AgInGeTe4 [I-4], holes / HSE06+SOC / Seebeck coefficient (1e+18 cm⁻³ doping, 900 K) 609 μV K⁻¹ / Seebeck coefficient (1e+19 cm⁻³ doping, 900 K) 420 μV K⁻¹ / Seebeck coefficient (1e+20 cm⁻³ doping, 900 K) 235 μV K⁻¹ / Seebeck coefficient (1e+21 cm⁻³ doping, 900 K) 94 μV K⁻¹
Li2PtF6 [P42/mnm], electrons / HSE06+SOC / Seebeck coefficient (1e+18 cm⁻³ doping, 900 K) -846 μV K⁻¹ / Seebeck coefficient (1e+19 cm⁻³ doping, 900 K) -647 μV K⁻¹ / Seebeck coefficient (1e+20 cm⁻³ doping, 900 K) -448 μV K⁻¹ / Seebeck coefficient (1e+21 cm⁻³ doping, 900 K) -249 μV K⁻¹